At the r2SCAN+U level, trigonal Rb2CuMoCl6 in P-3m1 shows a V/N of 26.3 Å³/atom.
At the HSEsol level, tetragonal K2AsBr5 in I4mm shows a V/N of 33.8 Å³/atom.
At the r2SCAN level, tetragonal ThIrP in I41md shows a V/N of 20.1 Å³/atom.
According to HSE06, orthorhombic K2Cu2GeS4 in C222 has a V/N of 21.8 Å³/atom.